Computed values

Crystal & Symmetry & Case & Method & E_vac − E_CBM [eV] & experiment \\
\hline
rhombohedral NiGeO₃ & R3̄ & (101̄4) surface plane, O termination above 2 O, from the bulk band edges & HSE06 & 3.63 & - \\
monoclinic SrGe(PO₄)₂ & C2/m & (100) surface plane, O termination above O and P, from the bulk band edges & HSE06 & 3.96 & - \\
β′-MoO3 & P21/c & (010) surface, ending in 2 O over Mo2O3, from the bulk band edges & r²SCAN & 6.07 & MoO3 (Pnma): electron affinity = 6.4 eV \\
monoclinic SbAs₃Se₆ & P2₁/m & (001) surface plane, Se termination above AsSe, from the bulk band edges & HSE06 & 4.23 & - \\
monoclinic Gd₁₁Y₅O₂₄ & C2 & (110) surface plane, GdO₂ termination above Y₂O₂, GdO₂, GdO₃, 2 Gd and GdO₃, from the bulk band edges & HSE06 & 0.53 & - \\
MgZn3S4 & Pm & (011) surface, ending in MgZnS2 over Zn2S2, from the bulk band edges & HSE06 & 2.99 & - \\
defect zinc-blende Si₃P₄ & - & (110) surface plane, half a plane of SiP₂ termination above P, from the bulk band edges & r²SCAN & 4.96 & - \\
triclinic Te₃SeO₈ & P1̄ & (100) surface plane, O termination above O and Te, from the bulk band edges & r²SCAN+rVV10 & 3.36 & - \\
orthorhombic MgCdTe₂ & Pmc2₁ & (100) surface plane, CdTe termination above MgTe, from the bulk band edges & HSE06 & 3.67 & - \\
Sr2FeRuO6 & C2/m & (20-1) surface, ending in half a plane of Fe over SrO2, from the bulk band edges & r²SCAN+U & 2.85 & - \\
tetragonal YBi(AsO₄)₂ & I4̄m2 & (101) surface plane, Y termination above 2 O, from the bulk band edges & HSE06 & 1.32 & - \\
orthorhombic LiSrBi & Pnma & (101) surface plane, Bi termination above 2 Sr, from the bulk band edges & r²SCAN+rVV10 & 2.19 & - \\